* the gas-phase reaction As(NMe2)3 → AsH(NMe2)2 + MeN=CH2: transition-state theory on CCSD(T)//PBE0-D3(BJ) (remark: not checked against measurements) log10 of the high-pressure-limit rate constant in s⁻¹ at 200 °C -22.0, log10 of the high-pressure-limit rate constant in s⁻¹ at 300 °C -15.8, log10 of the high-pressure-limit rate constant in s⁻¹ at 400 °C -11.4
* gas-phase reaction SnMe3(NEtMe) → SnHMe3 + MeN=CHMe: transition-state theory on ωB97M-V//PBE0-D3(BJ) (remark: not checked against measurements) log10 of the high-pressure-limit rate constant in s⁻¹ at 200 °C -14.1, log10 of the high-pressure-limit rate constant in s⁻¹ at 300 °C -9.3, log10 of the high-pressure-limit rate constant in s⁻¹ at 400 °C -5.9
* gas-phase reaction Si(NHEt)(NMe2)3 → Si(NH2)(NMe2)3 + C2H4: transition-state theory on ωB97M-V//PBE0-D3(BJ) (remark: not checked against measurements) log10 of the high-pressure-limit rate constant in s⁻¹ at 200 °C -18.9, log10 of the high-pressure-limit rate constant in s⁻¹ at 300 °C -13.3, log10 of the high-pressure-limit rate constant in s⁻¹ at 400 °C -9.3
* gas-phase reaction SiCl3(O2CH) → SiHCl3 + CO2: transition-state theory on ωB97M-V//PBE0-D3(BJ) (remark: not checked against measurements) log10 of the high-pressure-limit rate constant in s⁻¹ at 200 °C -13.8, log10 of the high-pressure-limit rate constant in s⁻¹ at 300 °C -9.1, log10 of the high-pressure-limit rate constant in s⁻¹ at 400 °C -5.8
* the gas-phase reaction InH2(hmds) → InH + SiMe3(NHSiMe3), hmds: bis(trimethylsilyl)amido: transition-state theory on ωB97M(2)//PBE0-D3(BJ) (remark: not checked against measurements) log10 of the high-pressure-limit rate constant in s⁻¹ at 200 °C -8.3, log10 of the high-pressure-limit rate constant in s⁻¹ at 300 °C -4.6, log10 of the high-pressure-limit rate constant in s⁻¹ at 400 °C -1.9
* the gas-phase reaction SnH3(NEt2) → SnH3(NHEt) + C2H4: transition-state theory on PBE0-D3(BJ) (remark: not checked against measurements) log10 of the high-pressure-limit rate constant in s⁻¹ at 200 °C -14.7, log10 of the high-pressure-limit rate constant in s⁻¹ at 300 °C -9.7, log10 of the high-pressure-limit rate constant in s⁻¹ at 400 °C -6.3
* the gas-phase reaction GeH3(OH) → GeH2 + H2O: transition-state theory on r2SCAN-D4//PBE0-D3(BJ) (remark: not checked against measurements) log10 of the high-pressure-limit rate constant in s⁻¹ at 200 °C -11.5, log10 of the high-pressure-limit rate constant in s⁻¹ at 300 °C -7.1, log10 of the high-pressure-limit rate constant in s⁻¹ at 400 °C -4.0
* gas-phase reaction CrO2Et2 → CrO2HEt + C2H4: transition-state theory on CCSD(T)//ωB97M-V (remark: not checked against measurements) log10 of the high-pressure-limit rate constant in s⁻¹ at 200 °C -0.9, log10 of the high-pressure-limit rate constant in s⁻¹ at 300 °C 1.6, log10 of the high-pressure-limit rate constant in s⁻¹ at 400 °C 3.4